Computed values

* the gas-phase dissociative ionization e⁻ + MnO(OH)2 → Mn(OH)2 + O⁺ + 2 e⁻: PBE0-D3(BJ)//ωB97X-D3(BJ) (remark: not checked against measurements; the double hybrid and the other functionals disagree) thermochemical threshold energy at 0 K 16.82 eV
* the gas-phase dissociative electron attachment e⁻ + Co(O)H → CoO⁻ + H: B2GP-PLYP-D3(BJ)//ωB97X-D3(BJ) (remark: not checked against measurements; a ground state's spin is unsure) thermochemical threshold energy at 0 K 1.17 eV
* the gas-phase ion-pair formation e⁻ + BCl3(NCMe) → BCl3⁻ + MeCN⁺ + e⁻, NCMe: acetonitrile: B2GP-PLYP-D3(BJ)//ωB97X-D3(BJ) (remark: not checked against measurements) thermochemical threshold energy at 0 K 11.93 eV
* the gas-phase dissociative electron attachment e⁻ + V(O)Me3 → V(O)Me2⁻ + CH3: CCSD(T)//ωB97X-D3(BJ) (remark: not checked against measurements; some of this molecule's thresholds have a large triples correction) thermochemical threshold energy at 0 K 1.12 eV
* SnF(NH2)⁺ + F + 2e⁻ channel in electron ionization of gaseous SnF2(NH2): CCSD(T)//ωB97X-D3(BJ) (remark: not checked against measurements) thermochemical threshold energy at 0 K 12.03 eV
* the gas-phase dissociative electron attachment e⁻ + SeOBr2 → SeOBr⁻ + Br: B2GP-PLYP-D3(BJ)//ωB97X-D3(BJ) (remark: not checked against measurements; a ground state's spin is unsure) thermochemical threshold energy at 0 K -0.61 eV
* the gas-phase dissociative ionization e⁻ + MgF(OH) → Mg(OH) + F⁺ + 2 e⁻: ωB97M-V//ωB97X-D3(BJ) (remark: not checked against measurements) thermochemical threshold energy at 0 K 23.50 eV
* gas-phase dissociative electron attachment e⁻ + Al(vinyl)3 → Al(vinyl)2⁻ + C2H3: B2GP-PLYP-D3(BJ)//ωB97X-D3(BJ) (remark: not checked against measurements) thermochemical threshold energy at 0 K 2.87 eV
* dissociative ionization of gaseous Ni(C2H4) to Ni + C2H4⁺ + 2 e⁻ by electron impact: B2GP-PLYP-D3(BJ)//ωB97X-D3(BJ) (remark: not checked against measurements) thermochemical threshold energy at 0 K 12.26 eV
* gas-phase dissociative electron attachment e⁻ + CoCp(CNMe) → CoCp⁻ + CNMe, CNMe: methyl isocyanide: PBE0-D3(BJ)//ωB97X-D3(BJ) (remark: not checked against measurements; a structure keeps a stray imaginary mode) thermochemical threshold energy at 0 K 1.32 eV
* gas-phase dissociative ionization e⁻ + ZrF3(NMe2) → ZrF2(NMe2) + F⁺ + 2 e⁻: ωB97M-V//ωB97X-D3(BJ) (remark: not checked against measurements) thermochemical threshold energy at 0 K 24.09 eV
* gas-phase ion-pair formation e⁻ + Co(allyl)(CO)2 → Co(allyl)(CO)⁻ + CO⁺ + e⁻: r2SCAN-D4//ωB97X-D3(BJ) (remark: not checked against measurements; the double hybrid and the other functionals disagree) thermochemical threshold energy at 0 K 14.73 eV
* gas-phase dissociative electron attachment e⁻ + Ni(C2Me2)(CO)3 → Ni(CO)3⁻ + MeC≡CMe, C2Me2: 2-butyne: ωB97M-V//ωB97X-D3(BJ) (remark: not checked against measurements) thermochemical threshold energy at 0 K -0.36 eV
* the gas-phase dissociative ionization e⁻ + TaOBr → TaBr⁺ + O + 2 e⁻: ωB97M-V//ωB97X-D3(BJ) (remark: not checked against measurements; a ground state's spin is unsure) thermochemical threshold energy at 0 K 15.24 eV
* gas-phase ion-pair formation e⁻ + HfCl3(acac) → HfCl2(acac)⁺ + Cl⁻ + e⁻, acac: acetylacetonato: B2GP-PLYP-D3(BJ)//ωB97X-D3(BJ) (remark: not checked against measurements) thermochemical threshold energy at 0 K 6.93 eV
* gas-phase dissociative electron attachment e⁻ + GaMe3(SMe2) → GaMe2(SMe2) + CH3⁻: PBE0-D3(BJ)//ωB97X-D3(BJ) (remark: not checked against measurements) thermochemical threshold energy at 0 K 3.23 eV
* gas-phase dissociative electron attachment e⁻ + Ag(allyl) → Ag⁻ + allyl: PBE0-D3(BJ)//ωB97X-D3(BJ) (remark: not checked against measurements) thermochemical threshold energy at 0 K 0.02 eV
* gas-phase dissociative electron attachment e⁻ + ZrCl3(SMe) → ZrCl3⁻ + SMe: PBE0-D3(BJ)//ωB97X-D3(BJ) (remark: not checked against measurements; a ground state's spin is unsure) thermochemical threshold energy at 0 K 2.24 eV
* B(OH)⁺ + F + 2e⁻ channel in electron ionization of gaseous BF(OH): ωB97M-V//ωB97X-D3(BJ) (remark: not checked against measurements) thermochemical threshold energy at 0 K 14.68 eV
* gas-phase dissociative electron attachment e⁻ + SiCl(OEt) → SiCl + OEt⁻: r2SCAN-D4//ωB97X-D3(BJ) (remark: not checked against measurements) thermochemical threshold energy at 0 K 3.04 eV
* the gas-phase dissociative ionization e⁻ + POI → PI + O⁺ + 2 e⁻: ωB97M-V//ωB97X-D3(BJ) (remark: not checked against measurements; unsure, as CCSD(T) disagrees) thermochemical threshold energy at 0 K 20.15 eV
* gas-phase dissociative ionization e⁻ + ZnEt(NHMe) → ZnEt⁺ + NHMe + 2 e⁻: r2SCAN-D4//ωB97X-D3(BJ) (remark: not checked against measurements) thermochemical threshold energy at 0 K 10.05 eV
* gas-phase dissociative ionization e⁻ + nPrNH2 → C2H5 + CH2NH2⁺ + 2 e⁻, parent molecule: propylamine: CCSD(T)//ωB97X-D3(BJ) thermochemical threshold energy at 0 K 9.67 eV
* the gas-phase dissociative ionization e⁻ + Ta(NtBu) → Ta⁺ + NtBu + 2 e⁻: r2SCAN-D4//ωB97X-D3(BJ) (remark: not checked against measurements; an atom's spin-orbit lowering may be too small) thermochemical threshold energy at 0 K 12.97 eV
* VOBr2⁺ + Br + 2e⁻ channel in electron ionization of gaseous VOBr3: ωB97M-V//ωB97X-D3(BJ) (remark: not checked against measurements) thermochemical threshold energy at 0 K 12.16 eV
* gas-phase dissociative electron attachment e⁻ + TaCl(NMe2) → Ta(NMe2)⁻ + Cl: ωB97M-V//ωB97X-D3(BJ) (remark: not checked against measurements; a ground state's spin is unsure; spin-contaminated) thermochemical threshold energy at 0 K 4.90 eV
* the gas-phase dissociative ionization e⁻ + Si(NH2)(OMe) → Si(NH2)⁺ + OCH3 + 2 e⁻: CCSD(T)//ωB97X-D3(BJ) (remark: not checked against measurements) thermochemical threshold energy at 0 K 11.47 eV
* the gas-phase dissociative ionization e⁻ + WCl(NH2) → W(NH2)⁺ + Cl + 2 e⁻: B2GP-PLYP-D3(BJ)//ωB97X-D3(BJ) (remark: not checked against measurements; a ground state's spin is unsure) thermochemical threshold energy at 0 K 11.45 eV
* the gas-phase ion-pair formation e⁻ + ClOF → ClO⁺ + F⁻ + e⁻: ωB97M-V//ωB97X-D3(BJ) (remark: not checked against measurements) thermochemical threshold energy at 0 K 9.01 eV
* the gas-phase dissociative electron attachment e⁻ + CBr → C + Br⁻: PBE0-D3(BJ)//ωB97X-D3(BJ) (remark: not checked against measurements) thermochemical threshold energy at 0 K 0.30 eV
* gas-phase dissociative ionization e⁻ + AlHMeCl → AlMeCl⁺ + H + 2 e⁻: B2GP-PLYP-D3(BJ)//ωB97X-D3(BJ) (remark: not checked against measurements) thermochemical threshold energy at 0 K 10.40 eV
* ionizing collision of an electron with a free SrCl molecule yielding Sr + Cl⁺ + 2e: ωB97M-V//ωB97X-D3(BJ) (remark: not checked against measurements) thermochemical threshold energy at 0 K 17.14 eV